orthorhombic carnegieite AlNaO4Si by HSE06, on the structure from r2SCAN+rVV10 => HSE06 electronic dielectric constant 2.29